Calculated properties

Compound & Method & Remark & Allen-Feldman thermal conductivity at 300 K [W/(m K)] & Thermal diffusivity at 300 K [mm²/s] \\
\hline
amorphous Si95Ba5 oxynitride with 19% N & r2SCAN+rVV10 & a learned potential made the glass; this method failed its lab check; its conductivities tend to be low & 0.851 & 0.494 \\
glassy germanium-selenium-sulfur (23 at.% Ge, 46 at.% Se and 31 at.% S) & r2SCAN+rVV10 & a learned potential made the glass; this method failed its lab check; its conductivities tend to be low & 0.138 & 0.108 \\
glassy Hf/Ta-doped ZrO$_{2}$ (14 cation % Hf and 10 cation % Ta) & r2SCAN+rVV10 & a learned potential made the glass; this method failed its lab check; its conductivities tend to be low & 0.971 & 0.385 \\
glassy Si$_{35.5}$Mg$_{6.8}$O$_{17.9}$N$_{39.9}$ & r2SCAN+rVV10 & a learned potential made the glass; this method failed its lab check; its conductivities tend to be low & 1.25 & 0.596 \\
glassy (Zr$_{0.51}$Si$_{0.49}$)O$_{2}$ & r2SCAN+rVV10 & a learned potential made the glass; this method failed its lab check; its conductivities tend to be low & 0.800 & 0.382 \\
amorphous As19Si18Sb5Se58 & r2SCAN+rVV10 & a learned potential made the glass; this method failed its lab check; its conductivities tend to be low & 0.137 & 0.109 \\
amorphous Ge37S50Se13 & r2SCAN+rVV10 & a learned potential made the glass; this method failed its lab check; its conductivities tend to be low & 0.214 & 0.154 \\
glassy Ta-Zr-Y-O (cation ratio Ta:Zr:Y = 43:43:14) & r2SCAN+rVV10 & a learned potential made the glass; this method failed its lab check; its conductivities tend to be low & 0.825 & 0.345 \\
glassy germanium-phosphorus-selenium (21 at.% Ge, 9 at.% P and 70 at.% Se) & r2SCAN+rVV10 & a learned potential made the glass; this method failed its lab check; its conductivities tend to be low & 0.141 & 0.111 \\
glassy InGeTe$_{3}$ & r2SCAN+rVV10 & a learned potential made the glass; this method failed its lab check; its conductivities tend to be low & 0.143 & 0.118 \\
glassy germanium-antimony-phosphorus-selenium (23 at.% Ge, 31 at.% Sb, 7 at.% P and 39 at.% Se) & r2SCAN+rVV10 & a learned potential made the glass; this method failed its lab check; its conductivities tend to be low & 0.176 & 0.125 \\
glassy Si/Ti-doped Al$_{2}$O$_{3}$ (16 cation % Si and 5 cation % Ti) & r2SCAN+rVV10 & a learned potential made the glass; this method failed its lab check; its conductivities tend to be low & 1.36 & 0.574 \\
glassy gallium-germanium-selenium (26 at.% Ga, 20 at.% Ge and 54 at.% Se) & r2SCAN+rVV10 & a learned potential made the glass; this method failed its lab check; its conductivities tend to be low & 0.228 & 0.151 \\
amorphous Zn50In31W19 oxide & r2SCAN+rVV10 & a learned potential made the glass; this method failed its lab check; its conductivities tend to be low & 0.660 & 0.269 \\
glassy Si$_{38.6}$O$_{30.1}$N$_{31.3}$ & r2SCAN+rVV10 & a learned potential made the glass; this method failed its lab check; its conductivities tend to be low & 1.11 & 0.576 \\
amorphous Sb19Ge18Te63 & r2SCAN+rVV10 & a learned potential made the glass; this method failed its lab check; its conductivities tend to be low & 0.152 & 0.128 \\
amorphous Ta39La33Hf28 oxide & r2SCAN+rVV10 & a learned potential made the glass; this method failed its lab check; its conductivities tend to be low & 0.694 & 0.310 \\
glassy ITO (In:Sn = 85:15) & r2SCAN+rVV10 & a learned potential made the glass; this method failed its lab check; its conductivities tend to be low & 0.807 & 0.322 \\
amorphous Hf73Ti27 oxide & r2SCAN+rVV10 & a learned potential made the glass; this method failed its lab check; its conductivities tend to be low & 0.895 & 0.343 \\
glassy (Ti$_{0.65}$Zr$_{0.27}$Si$_{0.08}$)O$_{2}$ & r2SCAN+rVV10 & a learned potential made the glass; this method failed its lab check; its conductivities tend to be low & 1.13 & 0.436 \\
glassy germanium-antimony-sulfur (35 at.% Ge, 32 at.% Sb and 33 at.% S) & r2SCAN+rVV10 & a learned potential made the glass; this method failed its lab check; its conductivities tend to be low & 0.178 & 0.124 \\
glassy Al-Mg-B-Si-O (cation ratio Al:Mg:B:Si = 61:17:14:8) & r2SCAN+rVV10 & a learned potential made the glass; this method failed its lab check; its conductivities tend to be low & 1.23 & 0.529 \\
amorphous Al67Si17La16 oxide & r2SCAN+rVV10 & a learned potential made the glass; this method failed its lab check; its conductivities tend to be low & 1.01 & 0.452 \\
glassy germanium-arsenic-selenium-sulfur (18 at.% Ge, 32 at.% As, 31 at.% Se and 19 at.% S) & r2SCAN+rVV10 & a learned potential made the glass; this method failed its lab check; its conductivities tend to be low & 0.159 & 0.115 \\
glassy (Si$_{0.87}$Ge$_{0.13}$)O$_{2}$ & r2SCAN+rVV10 & a learned potential made the glass; the cells have voids; this method failed its lab check; its conductivities tend to be low & 0.853 & 0.511 \\
glassy (Si$_{0.42}$Ti$_{0.32}$Ge$_{0.26}$)O$_{2}$ & r2SCAN+rVV10 & a learned potential made the glass; this method failed its lab check; its conductivities tend to be low & 0.794 & 0.408 \\
glassy germanium-arsenic-selenium-sulfur (31 at.% Ge, 22 at.% As, 21 at.% Se and 26 at.% S) & r2SCAN+rVV10 & a learned potential made the glass; this method failed its lab check; its conductivities tend to be low & 0.188 & 0.129 \\
glassy silicon-nitrogen-oxygen-hydrogen (55 at.% Si, 22 at.% N, 6 at.% O and 17 at.% H, 2.617 g/cm3) & r2SCAN+rVV10 & a learned potential made the glass; this method failed its lab check; its conductivities tend to be low & 0.810 & 0.408 \\
glassy arsenic-antimony-tellurium-sulfur (5 at.% As, 25 at.% Sb, 45 at.% Te and 25 at.% S) & r2SCAN+rVV10 & a learned potential made the glass; this method failed its lab check; its conductivities tend to be low & 0.153 & 0.123 \\
glassy germanium-antimony-selenium (13 at.% Ge, 5 at.% Sb and 82 at.% Se) & r2SCAN+rVV10 & a learned potential made the glass; this method failed its lab check; its conductivities tend to be low & 0.131 & 0.102 \\
glassy germanium-silicon-antimony-sulfur (50 at.% Ge, 7 at.% Si, 13 at.% Sb and 30 at.% S) & r2SCAN+rVV10 & a learned potential made the glass; this method failed its lab check; its conductivities tend to be low & 0.231 & 0.151 \\
amorphous Si88H12 at 2.099 g/cm³ & r2SCAN+rVV10 & a learned potential made the glass; this method failed its lab check; its conductivities tend to be low & 0.645 & 0.402 \\